First-principles data

Hg$_{2}$Mg$_{4}$S$_{2}$Te$_{3}$Se (No. 8) | HSEsol | calculated bandgap: 1.01 eV
BeHgSi$_{2}$As$_{4}$ (No. 82) | M08-SO | calculated bandgap: 3.54 eV
MnSeS (No. 156), m/n superlattice, m = 3, n = 3 | r²SCAN+rVV10 | calculated bandgap: 0.00 eV
GaBiAl$_{2}$O$_{6}$ (gallium bismuth aluminum oxide) (No. 146), m/n superlattice, m = 1, n = 1 | B3PW91 | calculated bandgap: 4.18 eV
B2 CoGa (Pm-3m) | HSE06 hybrid DFT | calculated bandgap: 0.00 eV
ScInTe2 (R3m) | HSE12s | calculated bandgap: 0.00 eV
IrGeP (No. 31) | DFT-LDA | calculated bandgap: 0.00 eV
Ge3SSeTe (Imm2) | HSE06 hybrid DFT | calculated bandgap: 0.30 eV
NiPdSi (nickel palladium silicide) (No. 129) | r2SCAN meta-GGA | calculated bandgap: 0.00 eV
FrKAgAuTe$_{2}$ (No. 156), m/n superlattice, m = 1, n = 1 | LDA (VWN) | calculated bandgap: 0.00 eV
SiS$_{2}$ (silicon disulfide), atomically thin sheet, untwisted bilayer, S over a subsurface S site of the other layer | PBEsol+D3(BJ) | calculated bandgap: 1.27 eV
Ba2Sr2AgAuO4F2 (Cm), 2 + 2 superlattice | HISS+SOC | calculated bandgap: 4.18 eV
ReMoB$_{2}$ (rhenium molybdenum boride) (No. 13), m/n superlattice, m = 2, n = 2 | DFT (PBEsol) | calculated bandgap: 0.00 eV
Sr$_{2}$AgPdAu$_{8}$ intermetallic (No. 187), m/n superlattice, m = 1, n = 1 | HSE06 hybrid DFT | calculated bandgap: 0.00 eV
Co$_{2}$AsTe$_{2}$, atomically thin sheet, 2L, θ = 180°, Te atop Te | HSE06+D3(BJ) | calculated bandgap: 0.00 eV
Mn$_{2}$SSe$_{2}$, atomically thin sheet, bilayer, 0° twist, Se atop S | HSE12s | calculated bandgap: 0.00 eV